Computed values

Sc3PtNi2 intermetallic (P4/mmm), Lu_Sc center (8-fold site), 1 in 12 by HSE06 → density of states within about 0.4 eV of the Fermi energy 0.503 states/eV per atom
La2SeSTe4 (Pm) by HSE06+D3(BJ) → density of states within about 0.4 eV of the Fermi energy 0.158 states/eV per atom
MnFe2Co2 intermetallic (P3m1), Cr_Mn center (next to 6 Co and 6 Mn), 16.7% Cr by GAM (remark: doubtful) → density of states within about 0.4 eV of the Fermi energy 1.295 states/eV per atom, spin polarization around the Fermi energy -41.70 %, total magnetic moment per cell 60.48 Bohr magnetons, highest spin moment of any atom 2.612 Bohr magnetons
SrCaSiGeN2 (Pm) by N12 → density of states within about 0.4 eV of the Fermi energy 0.190 states/eV per atom
hafnium zirconium titanium nitride (HfZr2TiN4) (P3m1), neutral V_N center (next to 2 N, 3 Ti and 3 Zr), 32-atom cell by r²SCAN+rVV10 → density of states within about 0.4 eV of the Fermi energy 0.333 states/eV per atom
vanadium niobium tantalum carbide (V2Nb3Ta2C7) (R3m), N_C center (site 5 of 7), 14.3% N by optB88-vdW → density of states within about 0.4 eV of the Fermi energy 0.476 states/eV per atom
calcium ruthenium cobalt germanide (Ca2Ru3CoGe4) (P-4m2) by HSE06 → density of states within about 0.4 eV of the Fermi energy 0.394 states/eV per atom
strontium iridium cobalt oxide (SrIrCoO6) (P312), neutral O_i center, 27-atom cell by PBEsol → density of states within about 0.4 eV of the Fermi energy 0.688 states/eV per atom, spin polarization around the Fermi energy 0.91 %, total magnetic moment per cell 1.603 Bohr magnetons, highest spin moment of any atom 0.268 Bohr magnetons
PtIn2 (Fm-3m), Cr substituting for Pt, 1 in 8 by r2SCAN → density of states within about 0.4 eV of the Fermi energy 0.402 states/eV per atom, spin polarization around the Fermi energy -3.08 %, total magnetic moment per cell 3.957 Bohr magnetons, highest spin moment of any atom 3.857 Bohr magnetons
WSi7C8 (Pm) by PBEsol → density of states within about 0.4 eV of the Fermi energy 0.173 states/eV per atom
Ti3Pd5 (P4/mmm) by LDA → density of states within about 0.4 eV of the Fermi energy 0.806 states/eV per atom
ScPdSn (P-62c) by AM05 (remark: doubtful) → density of states within about 0.4 eV of the Fermi energy 0.435 states/eV per atom